According to DFT (r2SCAN), tetragonal In2Ir2NiFeTi2 in P-4m2, #115 has an average Ti Bader charge of 1.46 e, an average Fe Bader charge of -0.10 e, an average Ni Bader charge of -0.37 e, an average Ir Bader charge of -1.67 e and an average In Bader charge of 0.44 e. According to r²SCAN+rVV10, tetragonal Bi5NiBa2 in I4mm, #107 has an average Ba Bader charge of 1.23 e, an average Ni Bader charge of -0.32 e and an average Bi Bader charge of -0.43 e.